1. Si–Br bond scission by OH⁻(aq) in the SiH₂(SiH₃)–Br cluster representing a halogen-etched Si surface, 3 further explicit waters, etchant at 1 mol/L, direct path with no adduct: DLPNO-CCSD(T)/CBS//B3LYP-D4 plus ωB97M-V/SMD solvation (remark: this method missed its lab check) ΔG of the reactant complex vs. separated reactants (25 °C) 33.7 kJ mol⁻¹, product-complex free energy at 25 °C, referenced to the free reactants -99.3 kJ mol⁻¹
2. H₂F₃⁻-induced splitting of the B–O bond in the borosilicate glass model B(OH)₂-OSi(OH)₃ under aqueous conditions, 3 further explicit waters, etchant at 1 mol/L, associative path: LC-ωPBE-D3(BJ)/SMD//B3LYP-D4 (remark: this method missed its lab check) ΔG of the reactant complex vs. separated reactants (25 °C) 11.8 kJ mol⁻¹, first transition-state free energy with respect to infinitely separated reactants (boron–fluorine bond formation and hydrogen transfer, 25 °C) 42.7 kJ mol⁻¹, Gibbs free energy of the first intermediate (adduct) relative to the separated reactants at 25 °C 11.9 kJ mol⁻¹, Gibbs free energy of the second intermediate (adduct) relative to the separated reactants at 25 °C 26.5 kJ mol⁻¹, free energy of the third transition state (B-O bond breaking) with respect to the isolated reactants at 25 °C 36.5 kJ mol⁻¹, product-complex free energy at 25 °C, referenced to the free reactants -3.0 kJ mol⁻¹
3. aqueous cleavage of the Si-O bond of SiF3-OB(OH)3⁻ (a cluster model of borosilicate glass) by HF with H3O⁺, 3 further explicit waters, etchant at 1 mol/L, its parts already together, associative path: ωB97M-V/SMD//B3LYP-D4 (remark: this method missed its lab check) ΔG of the reactant complex vs. separated reactants (25 °C) -21.5 kJ mol⁻¹, first transition-state free energy with respect to infinitely separated reactants (silicon–fluorine bond formation and hydrogen transfer, 25 °C) -1.2 kJ mol⁻¹, Gibbs free energy of the first intermediate (adduct) relative to the separated reactants at 25 °C -43.5 kJ mol⁻¹, Gibbs free energy of the second intermediate (adduct) relative to the separated reactants at 25 °C -29.2 kJ mol⁻¹, G_rel of the 3rd TS (Si-O bond-forming step, T = 25 °C, zero at separated reactants) -17.8 kJ mol⁻¹, Int3 adduct free energy vs. free reactants (25 °C) -49.0 kJ mol⁻¹
4. aqueous Ge-O scission with HF₂⁻ as the etching species (GeCl₃-OGeH₃ cluster for GeO₂), 3 further explicit waters, etchant at 1 mol/L, associative path: ωB97M-V/C-PCM//B3LYP-D4 (remark: this method missed its lab check) ΔG of the reactant complex vs. separated reactants (25 °C) 42.9 kJ mol⁻¹, Gibbs free energy of the first intermediate (adduct) relative to the separated reactants at 25 °C -8.1 kJ mol⁻¹, ΔG(TS2, Ge–O formation + H transfer) vs. separated reactants at 25 °C 8.9 kJ mol⁻¹, Gibbs free energy of the second intermediate (adduct) relative to the separated reactants at 25 °C -20.1 kJ mol⁻¹, free energy of the third transition state (2 hydrogen transfers) relative to the isolated reactants at 25 °C -5.5 kJ mol⁻¹, Int3 adduct free energy vs. free reactants (25 °C) -17.3 kJ mol⁻¹